crystal, symmetry, system, functional, remark, defect–defect interaction energy (negative if attractive) [eV]
K6Pt3Ge2C16N18, No. 1, short dopant–dopant distance, r2SCAN+SOC, doubtful: it includes the strain energy of another functional's geometry, 0.019
La6In2Au10Ag3Ga9, No. 5, pair in the middle configuration, HSE03, doubtful: it includes the strain energy of another functional's geometry, 0.170
Fe8Al7Pt, No. 227, two widely spaced dopants, r2SCAN meta-GGA, doubtful: it includes the strain energy of another functional's geometry, -2.207
Ga19Pb2N9P12, No. 8, pair in the middle configuration, vdW-DF2, doubtful: it includes the strain energy of another functional's geometry, 0.196
Au4MgIn7, No. 227, two widely spaced dopants, DFT (PBEsol), doubtful, 0.058
Ti7AgC8, No. 123, two widely spaced dopants, PET-MAD-S 1.6 (machine-learned potential), -, -0.430
BiSb11Te12, No. 12, two widely spaced dopants, HSE06+D3(BJ), doubtful: it includes the strain energy of another functional's geometry, -0.008
Mg9CdAu6, No. 162, two widely spaced dopants, HSE12s, doubtful: it includes the strain energy of another functional's geometry, -0.016
Hf4Zn5GaAl6, Cm, close pair, SOGGA, doubtful: it includes the strain energy of another functional's geometry, 0.035
Ge14Sb2Se19, No. 146, two widely spaced dopants, BEEF-vdW, doubtful: it includes the strain energy of another functional's geometry, -0.487
GaAl3B4CN7, P1, close pair, HSE06 hybrid DFT, doubtful: it includes the strain energy of another functional's geometry, -4.313
Nb7B6S, No. 2, short dopant–dopant distance, HSE06 hybrid DFT, doubtful: it includes the strain energy of another functional's geometry, 0.081
Mo10B5C, No. 22, two widely spaced dopants, DFT (PBEsol), "doubtful: the cell, or its vacuum, may be too small for this result", -0.029
Ca3Ta3WN7Cl, No. 8, short dopant–dopant distance, DFT-LDA, doubtful: it includes the strain energy of another functional's geometry, -3.817
Ta4Co7IrAl4, No. 71, short dopant–dopant distance, DFT (PBEsol), doubtful, -0.008
Zr13Re2Te12, No. 1, short dopant–dopant distance, r2SCAN+D3(BJ)-ATM+SOC, doubtful: it includes the strain energy of another functional's geometry, 1.154